First-principles data

DD-RSH-CAM predicts that N at an interstitial site (N_i) in ordered Ga0.75Al0.25P (space group P-43m, #215) (ordered alloy) (remark: a lower state may be missing; this method missed its lab check on levels) has a zero-phonon transition energy for hole capture by the q = -1 defect of 1.37 eV, a reorganisation energy λ for hole capture by a centre of charge -1 of 0.51 eV, a mean phonon energy E_ph for capture of a hole by the -1 charge state of 52 meV, a lower limit of the Huang-Rhys parameter for hole capture at q = -1 of 9.8, a classical energy barrier for hole capture by multiphonon emission at charge -1 of 0.35 eV and an E_em (radiative h⁺ capture, initial charge -1) of 0.85 eV. r²SCAN with HSE06 band edges predicts that interstitial Fe in InAl3As4 (space group P-43m) (an ordered alloy) (remark: a lower state may be missing) has a zero-phonon transition energy for hole capture by the q = 0 defect of 1.40 eV, a reorganisation energy λ for hole capture by a centre of charge 0 of 0.26 eV, a mean phonon energy E_ph for capture of a hole by the 0 charge state of 34 meV, a classical energy barrier for hole capture by multiphonon emission at charge 0 of 1.28 eV and a PL FWHM (300 K, hole capture, initial charge 0) of 0.29 eV. HSE06 gives an Ir atom occupying a Ba lattice site (Ir_Ba) in tetragonal barium titanium oxide (remark: the perfect host is probably unstable at 0 K; a charge may not be stable) a ZPL (e⁻ capture at q = +2) of 2.04 eV, a relaxation energy E_rel (electron capture, initial charge +2) of 0.95 eV, an average phonon energy ⟨ħω⟩ for electron trapping at a defect of charge +2 of 70 meV, a lower bound on the electron–phonon coupling strength (Huang–Rhys S) for electron capture at defect charge +2 of 13.6, a classical barrier for nonradiative electron capture in the +2 charge state of 0.31 eV and a photoluminescence peak energy for radiative recombination of a conduction-band electron with the defect in charge state +2 of 1.08 eV. HSE06 gives an Ir atom occupying an Al lattice site (Ir_Al) in ordered In0.25Al0.75P (space group P-43m, #215) (ordered alloy) a ZPL (e⁻ capture at q = +1) of 1.59 eV, a relaxation energy E_rel (electron capture, initial charge +1) of 0.16 eV, an average phonon energy ⟨ħω⟩ for electron trapping at a defect of charge +1 of 36 meV, a lower bound on the electron–phonon coupling strength (Huang–Rhys S) for electron capture at defect charge +1 of 4.4, a classical barrier for nonradiative electron capture in the +1 charge state of 3.25 eV and a photoluminescence peak energy for radiative recombination of a conduction-band electron with the defect in charge state +1 of 1.43 eV. r²SCAN with HSE06 band edges + a polaron self-interaction correction gives a Be atom occupying a Zr lattice site (Be_Zr) in zircon-type ZrSiO4 a ZPL (e⁻ capture at q = -1) of 4.54 eV, a relaxation energy E_rel (electron capture, initial charge -1) of 1.26 eV, an average phonon energy ⟨ħω⟩ for electron trapping at a defect of charge -1 of 81 meV, a lower bound on the electron–phonon coupling strength (Huang–Rhys S) for electron capture at defect charge -1 of 15.5, a classical barrier for nonradiative electron capture in the -1 charge state of 2.14 eV and a free-to-bound emission linewidth at 300 K (electron capture in charge state -1) of 0.79 eV. HSE06 predicts that an Au atom occupying a Si lattice site (Au_Si) in Si2CN4 (silicon carbodiimide nitride) (space group Aea2, #41) has a ZPL (e⁻ capture at q = -1) of 3.12 eV, a relaxation energy E_rel (electron capture, initial charge -1) of 0.74 eV, an average phonon energy ⟨ħω⟩ for electron trapping at a defect of charge -1 of 96 meV, a classical barrier for nonradiative electron capture in the -1 charge state of 1.90 eV, a photoluminescence peak energy for radiative recombination of a conduction-band electron with the defect in charge state -1 of 2.38 eV and a free-to-bound emission linewidth at 300 K (electron capture in charge state -1) of 0.64 eV.